Crystal & Symmetry & System & Functional & Remark & Result \\
\hline
Li4Cd5 & I4/mmm, tetragonal & - & PET-OMat-S (machine-learned potential) & - & Hill-averaged shear modulus G_H 10.68 GPa; VRH Young's modulus 28.84 GPa; c11 65.21 GPa; c12 0.27 GPa; c13 25.68 GPa; c33 58.44 GPa \\
CoIn2GeO6 & R3 & - & CHGNet 0.3.0 (machine-learned potential) & - & Hill-averaged shear modulus G_H 32.27 GPa; VRH Young's modulus 86.00 GPa; c11 194.2 GPa; c12 107.3 GPa; c13 45.10 GPa; c33 85.99 GPa \\
Ta3Ca4NaO12 & Im-3m, cubic & - & PBEsol & - & Hill-averaged shear modulus G_H 61.57 GPa; VRH Young's modulus 162.1 GPa; c11 318.5 GPa; c12 60.98 GPa; c44 35.70 GPa \\
AlCu2BSe4 & I-4, tetragonal & - & PET-OMAD-S+D3(BJ) (machine-learned potential) & - & Hill-averaged shear modulus G_H 34.69 GPa; VRH Young's modulus 92.13 GPa; c11 118.8 GPa; c12 73.89 GPa; c13 74.54 GPa; c33 118.9 GPa \\
C6H8Tl2O4 & P-1, triclinic & - & r2SCAN+D3(BJ) & - & Hill-averaged shear modulus G_H 7.79 GPa; VRH Young's modulus 21.34 GPa; ν_H 0.370 \\
WAs & P4/nmm, tetragonal & constrained to the WSi lattice & PBEsol & doubtful: differences from other cells or methods may come from unequal k-meshes, smearings or other settings & Hill-averaged shear modulus G_H 169.4 GPa; VRH Young's modulus 434.9 GPa; c11 528.3 GPa; c12 272.2 GPa; c13 220.2 GPa; c33 531.5 GPa \\
Cu7W & Fm-3m, cubic & - & MACE-MPA-0 (machine-learned potential) & - & Hill-averaged shear modulus G_H 45.64 GPa; VRH Young's modulus 124.4 GPa; c11 175.2 GPa; c12 139.0 GPa; c44 83.13 GPa; ν_H 0.363 \\
AlGa2AsN2 & C2221, orthorhombic & - & PBEsol & - & Hill-averaged shear modulus G_H 69.70 GPa; VRH Young's modulus 177.4 GPa; ν_H 0.273; empirical-model Hv 10.52 GPa; longitudinal wave velocity of the polycrystalline aggregate 6.529 km s⁻¹ \\